DFT results

We ran HSE06 on As_Ga near the Al2O3/cation-terminated In0.5Ga0.5As(001) interface (3.1 Å into the In0.5Ga0.5As from interface 1, the upper cation-terminated (001) face of In0.5Ga0.5As against Al2O3) (remark: one site in one model; shallow levels aren't counted; the defect moves or rebonds away from this site) and found that its preferred charge state in the p-type limit (Fermi level at the In0.5Ga0.5As VBM) is 2 e and its charge state with the lowest formation energy for EF at the CBM of In0.5Ga0.5As is 0.00 e.